{"formula": "Hf2GaN", "sg": "R-3m", "case": "uniaxially strained by -1.5% along [11-20], zero transverse strain", "xc": "r2SCAN meta-GGA", "DOS near EF (about ±0.2 eV) [states/eV per atom]": 0.331, "Fermi velocity averaged over the Fermi surface [10⁵ m/s]": 5.701, "strain energy per atom [meV per atom]": 3.646, "axial stress under uniaxial loading (tensile positive) [GPa]": -5.035}
{"formula": "CdScAu", "sg": "P-62m", "xc": "HSE06 hybrid DFT", "DOS near EF (about ±0.2 eV) [states/eV per atom]": 0.579}
{"formula": "VMo3Au2", "sg": "P1", "case": "on the lattice of Nb3VAu2", "xc": "HSE06 hybrid DFT", "DOS near EF (about ±0.2 eV) [states/eV per atom]": 0.504}
{"formula": "La4CoBi2", "sg": "Cmmm", "xc": "r2SCAN meta-GGA", "DOS near EF (about ±0.2 eV) [states/eV per atom]": 0.663, "total energy with respect to the I4/mmm structure [meV per atom]": 65.79}
{"formula": "CdSnSSe", "sg": "Pmm2", "case": "at a pressure of 8 GPa", "xc": "DFT-LDA", "DOS near EF (about ±0.2 eV) [states/eV per atom]": 0.238}
{"formula": "LaRu2GeSi", "sg": "I4mm", "case": "+2.25% (001) biaxial strain", "xc": "HLE17", "DOS near EF (about ±0.2 eV) [states/eV per atom]": 0.569}
{"formula": "Ag2Te2S", "sg": "C2/m", "case": "+1.5% uniaxial strain along [010]", "xc": "DFT (PBEsol)", "DOS near EF (about ±0.2 eV) [states/eV per atom]": 0.434, "strain energy per atom [meV per atom]": 0.416, "axial stress under uniaxial loading (tensile positive) [GPa]": 0.280}
{"formula": "FeAuSb4", "sg": "P2/m", "xc": "r2SCAN meta-GGA", "DOS near EF (about ±0.2 eV) [states/eV per atom]": 0.419}
{"formula": "TaCu", "sg": "Cmcm", "xc": "r2SCAN+rVV10", "DOS near EF (about ±0.2 eV) [states/eV per atom]": 0.667, "Fermi velocity averaged over the Fermi surface [10⁵ m/s]": 3.903}
{"formula": "beta-TiIr", "sg": "Pm-3m", "xc": "r2SCAN+SOC", "DOS near EF (about ±0.2 eV) [states/eV per atom]": 1.479}
{"formula": "Pd5Li2Sb", "sg": "I4/mmm", "case": "on the lattice of Pd5Cu2Sb", "xc": "r2SCAN meta-GGA", "DOS near EF (about ±0.2 eV) [states/eV per atom]": 0.368}
{"formula": "Sc3Mn2PtGe3", "sg": "Amm2", "case": "moments aligned ferromagnetically", "xc": "r2SCAN+rVV10", "DOS near EF (about ±0.2 eV) [states/eV per atom]": 0.475, "spin polarization ratio near the Fermi energy [%]": 3.76, "maximum spin magnetic moment on a single atom [μB]": 3.716}